Calculated properties

| crystal | case | method | remark | E_m of the P–vacancy complex on Ru sites, ∥ [2-1-10] [eV] | E_m of the P–vacancy complex on Ru sites, ∥ [01-10] [eV] | P interstitial/interstitialcy migration energy, [2-1-10] direction [eV] | P interstitial/interstitialcy migration energy, [01-10] direction [eV] |
|---|---|---|---|---|---|---|---|
| interphase-boundary diffusion of P along coincidence-matched Ru(0001)/Ti-terminated TiN(111) | commensurate 16:13 interface supercell, rotated 13.9°, TiN strained 0.3%/0.3% | r2SCAN meta-GGA | this method missed its lab check; an idealized interface | 2.23 | 2.23 | 1.45 | 1.45 |